Simulation summary

compound  symmetry  case  method  remark  result  experiment
Au  #225  -  PBEsol+D3(BJ)  -  DOS near E$_{F}$ (about ±0.2 eV) 0.276 states/eV per atom; mean Fermi speed 13.58 10⁵ m/s  -
(100)-oriented MgAl$_{2}$ surface  #63  6.2 Å thick film  r²SCAN  doubtful  DOS near E$_{F}$ (about ±0.2 eV) 0.504 states/eV per atom  -
(101)-oriented BaCu$_{2}$As$_{2}$ surface  #139  11.8 Å thick film  GGA-PBE  -  DOS near E$_{F}$ (about ±0.2 eV) 0.444 states/eV per atom  -
(010)-oriented WTa$_{2}$ surface  #69  11.5 Å thick film  GGA-PBE  -  DOS near E$_{F}$ (about ±0.2 eV) 0.988 states/eV per atom  -
(001)-oriented Ru$_{2}$Al$_{3}$ surface  #139  21.4 Å thick film  GGA-PBE  doubtful  DOS near E$_{F}$ (about ±0.2 eV) 0.229 states/eV per atom  -
Ti  Fm-3m  (001) surface, 10.1 Å film  GGA-PBE  -  DOS near E$_{F}$ (about ±0.2 eV) 1.921 states/eV per atom  -
Nb  -  (110) film, about 12 Å thick, with Ta for the outermost Nb  GGA-PBEsol  -  DOS near E$_{F}$ (about ±0.2 eV) 1.559 states/eV per atom  -
L12 MnPt$_{3}$  #221  -  GGA-PBE  -  DOS near E$_{F}$ (about ±0.2 eV) 0.818 states/eV per atom; mean Fermi speed 4.078 10⁵ m/s; spin polarization ratio near the Fermi energy 23.22 %; maximum local spin moment 3.811 Bohr magnetons  ordered moment = 3.6 μB (for Mn)